With DFT-r2SCAN, we obtain for ZrMo2O8 in Pmn21 a formation energy from the elements of -2.58 eV atom⁻¹.

Calculations on V_O⁰ (site 3 of 4) in Ti₃GeO₈ in P2 (24-atom host supercell, chemical potentials taken from the elemental phases) with rMS-RPBEl (remark: doubtful: it includes the strain energy of another functional's geometry) yield an energy of formation of 3.65 eV.

With r²SCAN+SOC, we obtain for a neutral In vacancy in Pt5InGe in P4/mmm (28-atom cell) a density of electronic states g(E) within roughly 0.4 eV on either side of the Fermi level of 0.624 states/eV per atom.

Calculations on a two-dimensional (2D) nanosheet of Hf₃TiS₄Se₄ in Pm (1-layer) with DFT (LDA) yield an E_vac − E_VBM of 5.85 eV.

Calculations on Pd substituting for Ag in AgCuAl3 in P-3m1 (1 in 8) with DFT-PBEsol yield a density of electronic states g(E) within roughly 0.4 eV on either side of the Fermi level of 0.290 states/eV per atom.

Calculations on a (101̄0)-oriented surface of Ti₂InN in P6₃/mmc (10.6 Å thick film) with r²SCAN+SOC (remark: doubtful: it includes the strain energy of another functional's geometry) yield a surface energy of 2.30 J m⁻².

With BLYP, we obtain for Mg₂Ag₂In in P4/mbm (remark: doubtful) a density of electronic states g(E) within roughly 0.2 eV on either side of the Fermi level of 0.237 states/eV per atom.

With DFT-r2SCAN, we obtain for a (100)-oriented surface of Ca₄PbTe₅ in I4/mmm (9.0 Å thick film) a calculated electronic band gap of 1.57 eV.

Calculations on BaSiTe₃ in P1̄ with DFT-PBEsol (remark: without LO-TO splitting) yield a highest optical phonon frequency at Γ of 377 cm⁻¹.

Calculations on a two-dimensional (2D) nanosheet of Bi₂In₂Sb₂Te₉ in Cm (2-layer-thick film) with HSE06+D3(BJ) yield a calculated electronic band gap of 0.50 eV.

With DFT-r2SCAN, we obtain for Al substituting for Fe (site 1 of 2) in α-FeMoO4 in C2/m (1 in 4) a length of lattice vector a of 9.584 angstrom, a unit-cell edge length b of 8.755 angstrom, a c-axis length of 7.560 angstrom, a ⟨d_NN⟩ (dopant site, 6-fold coordination) of 1.926 angstrom and a relative variation of the volume per atom of -2.172 %.

Calculations on Sb substituting for Sn in La8CuSn2 in P-1 (1 in 6) with DFT-r2SCAN (remark: doubtful: the result may have an error that comes from the set-up or the analysis) yield a ⟨d_NN⟩ (dopant site, 11-fold coordination) of 3.536 angstrom.

Calculations on Hf₃ZrTi₂Ni₂ in I4mm with DFT-PBEsol yield a density of electronic states g(E) within roughly 0.4 eV on either side of the Fermi level of 1.057 states/eV per atom and a mixing energy relative to Hf₂TiNi and Zr₂TiNi in the P4/mmm structure of -0.274 meV per atom.

With HLE16, we obtain for KLiPdCl₆ in P312 a one-third of the trace of the high-frequency dielectric tensor of 3.087 and an isotropically averaged refractive index n(λ → ∞) of 1.757.

With DFT-PBEsol, we obtain for Zr substituting for Fe (4-fold site) in Fe3O4 in Fd-3m (16.7% Zr) (remark: doubtful: the cells may be in different spin or electronic states, so their differences needn't come from the stated change) a density of electronic states g(E) within roughly 0.4 eV on either side of the Fermi level of 0.617 states/eV per atom, a spin polarisation near the Fermi level of -72.74 %, a cell spin magnetic moment of 22 μB and a largest atomic spin magnetic moment of 3.694 μB.

With OFR2, we obtain for Caᵢ⁰ in Ca₄RhAg₃ in R3̄m (32-atom host supercell, chemical potentials taken from the elemental phases) (remark: doubtful: it includes the strain energy of another functional's geometry) an energy of formation of 2.09 eV.

Calculations on the (100) surface of BaIr2As2 in I4/mmm (6.1 Å film) with optB88-vdW yield a density of electronic states g(E) within roughly 0.2 eV on either side of the Fermi level of 0.513 states/eV per atom.

Calculations on Ta₃CSe₃ in R3̄ with DFT (LDA) yield a density of electronic states g(E) within roughly 0.4 eV on either side of the Fermi level of 0.413 states/eV per atom.

With DFT-HSE06, we obtain for VPd in P4/nmm a calculated electronic band gap of 0.00 eV.

Calculations on Ge_Nb in cubic perovskite BaNbO₃ in Pm3̄m (1 of 8 replaced) with DFT-HSE06 (remark: doubtful) yield a substitutional energy of 4.20 eV.

Calculations on Ni₃Cu₂Al₃ in P1̄ with DFT-HSE06 (remark: doubtful: it includes the strain energy of another functional's geometry) yield a formation energy from the elements of -0.41 eV atom⁻¹.

Calculations on Ti3Br5Cl in Cm with rev-vdW-DF2 (remark: doubtful: it relaxed to a cell whose proportions differ from the given one's by over 8%) yield an effective mass of electrons of 1.34 mₑ.

With DFT-r2SCAN, we obtain for As_Sb in Lu₃Au₃Sb₄ in I4̄3d (1 of 16 replaced) a calculated largest gap near E_F of 0.798 eV and a calculated highest occupied to lowest unoccupied eigenvalue gap of 0.798 eV.

With PET-OMat-S (machine-learned potential), we obtain for a (112̄0)-oriented surface of V₂AlN in R3̄m (8.6 Å thick film) a surface energy of 2.15 J m⁻².